Calculations on cubic SiC (F-43m) (under (001)[100] shear, all other stress components relaxed) with r2SCAN yield a length of the most stretched Si–C bond at 0% shear strain of 1.886 Å, a length of the most stretched Si–C bond at 1.4% shear strain of 1.892 Å, a length of the most stretched Si–C bond at 3.5% shear strain of 1.901 Å, a length of the most stretched Si–C bond at 7% shear strain of 1.917 Å, a length of the most stretched Si–C bond at 10.5% shear strain of 1.936 Å and a length of the most stretched Si–C bond at 14% shear strain of 1.956 Å.